Simulation summary

crystal	symmetry	case	theory	remark	result
adsorbed SiH3Br on Si–Ti-terminated C54-TiSi2(131) (lattice constants ordered a < b < c)	-	-	r2SCAN+rVV10//rev-vdW-DF2	the same calculation in rev-vdW-DF2 missed its lab check on binding energies; some starts fell apart, so it may be short-lived	harmonic free energy of adsorption at 10 Pa and 200 °C -0.49 eV; harmonic free energy of adsorption at 10 Pa and 300 °C -0.24 eV; harmonic free energy of adsorption at 10 Pa and 400 °C 0.00 eV
amorphous In-Ga-Zn oxide (In:Ga:Zn = 3:1:1)	-	O atom (bonded to 2 In and 2 Zn; 3.60 Å from the defect) at interstitial H (charge -1; as a hydroxyl; nearest metals Zn at 2.4 Å, In at 2.6 Å, Ga at 2.6 Å, In at 2.7 Å and In at 2.9 Å)	HSE06 on r2SCAN geometries	such values missed their lab check; a learned potential made the glass; metals trap two of the electrons, and in HSE06 such forms are almost never as stable as charge +1; includes a lasting rearrangement of the glass	nuclear quadrupole coupling constant C_Q of ¹⁷O 2.47 MHz
aqueous cleavage of the In-O bond of In(OH)2(H2O)-OZn(OH)(H2O)2 (a cluster model of an oxide of In, Ga, Zn or Sn, such as IGZO or ITO) by oxalic acid	-	3 further explicit waters, etchant at 1 mol/L, a path on which the metal first binds the new group	B3LYP-D4/C-PCM	this method missed its lab check; the metal has fewer neighbors than in many solids, so may react far more easily than its film; the metal may hold too few waters; ωB97M-V's barriers on metals are below measured ones; forms with a further bridge, which can be much lower, were left out	free energy difference at 25 °C between the two points that fix the ωB97M-V barrier (upper minus lower) 46.1 kJ/mol
reaction CO2* → CO* + O* on Ni-terminated δ-Ni2Si(100) (axes b < a < c) precovered with 5.7 CO per nm²	-	1.05 nm² cell	optB88-vdW//rev-vdW-DF2	not checked against measurements	reaction energy for separately adsorbed reactants and products -0.70 eV
α-cristobalite SiO2(101) with 4.9 single silanols per nm²	-	reaction O-GeCl3* + Sb(SiMe3)3 → O-GeCl2(Sb(SiMe3)2)* + SiMe3Cl (ligand swap with a co-reactant; following O-H* + GeCl4 → O-GeCl3* + HCl; the grafted Ge is bonded to one O of the surface), 1.63 nm² cell	r2SCAN+rVV10	not checked against measurements; that state lies past the path's highest saddle	energy of adsorption before reaction, with negative values for bound states -1.00 eV
HfO2 (polar orthorhombic, No. 29) doped with Mg and Nb on 6.25% and 12.5% of the cation sites respectively	-	stress-free, one quasi-random Hf26Nb4Mg2O64 cell	HSE06	not checked against measurements	ε∞ (mean) 4.53
cleavage of MoF6* into MoF5* + F* on a tetragonal MoSi2(112) slab terminated by Si and pre-covered by 3.2 N(CH3)2 per nm²	-	1.24 nm² cell	harmonic transition-state theory on RPBE//rev-vdW-DF2	the saddle is mainly another motion than the bond's breaking; may be too fast, as any rise to the separated fragments isn't counted	lg(k_fwd/s⁻¹) at 200 °C 3.3; lg(k_fwd/s⁻¹) at 300 °C 4.8; lg(k_fwd/s⁻¹) at 400 °C 5.9
the first transition state in the aqueous cleavage of the Si-Si bond of SiH3-SiH3 (a cluster model of silicon) by OH⁻	-	2 further explicit waters, etchant at 1 mol/L, associative path; at this point: Si-O forms	ωB97M-V/SMD//B3LYP-D4	-	Wiberg index of the scissile Si–Si bond to the leaving group 1; partial charge on the central Si from IAO population analysis 0.44 e; intrinsic atomic orbital (IAO) charge of the departing silicon 0.38 e; Wiberg bond order of the Si–O bond being formed 0.14
diamond cubic Si	Fd-3m	nearest-neighbor Te_{Si}–Te_{Si} pair, in its lowest form at each charge	HSE06	-	ΔE^f (q = 0, hydrostatic, ΔV/V0 = -1.5%) 203 meV; ΔE^f (q = 0, hydrostatic, ΔV/V0 = +1.5%) -201 meV; formation energy relative to the unstrained crystal at -2% biaxial strain in the (001) plane, most stable orientation, defect charge 0 224 meV; formation enthalpy change of the defect in charge state 0 with uniaxial loading along [110] to -1% strain, preferred orientation 55 meV; formation enthalpy change of the defect in charge state 0 with uniaxial loading along [110] to +1% strain, preferred orientation -94 meV
4H-SiC	-	nearest-neighbor B_{Si}–Sc_{Si} pair, in its lowest form at each charge	HSE06	the pair may not be bound; not checked against measurements	Fermi level above EV at which the stable charge state changes between -1 and -2, for a hydrostatic volume change of -1.5% 1.520 eV; Fermi level above EV at which the stable charge state changes between -1 and -2, for a hydrostatic volume change of +1.5% 1.462 eV; (-1/-2) charge transition level above the VBM at -2% biaxial strain in the (001) plane 1.483 eV; (-1/-2) charge transition level above the VBM at +2% biaxial strain in the (001) plane 1.315 eV; (-1/-2) charge transition level above the VBM at -1% strain under uniaxial stress along [100], most favorable defect orientation 1.433 eV; (-1/-2) charge transition level above the VBM at +1% strain under uniaxial stress along [100], most favorable defect orientation 1.438 eV
the aqueous cleavage of the In-N bond of In(OH)F(H2O)-NHIn(OH)2(H2O) (a cluster model of InN) by HF	-	3 further explicit waters, etchant at 1 mol/L, a path on which the metal first binds the new group	B3LYP-D4/C-PCM	this method missed its lab check; the metal has fewer neighbors than in many solids, so may react far more easily than its film; the metal may hold too few waters; ωB97M-V's barriers on metals are below measured ones; forms with a further bridge, which can be much lower, were left out	free energy difference at 25 °C between the two points that fix the ωB97M-V barrier (upper minus lower) 67.8 kJ/mol
wurtzite GaN with Li on 12.5% of the cation sites and Hf on 25% of the cation sites	-	stress-free, one quasi-random Ga30Hf12Li6N48 cell, uniform polarization reversal through the layered hexagonal structure	r2SCAN	not checked against measurements	polarization reversal barrier 155.0 meV per formula unit; energy of the switched state relative to the initial state, with the dopant sites unchanged -3.6 meV per formula unit; spontaneous polarization Ps (half the switched charge along c) 111.5 μC cm⁻²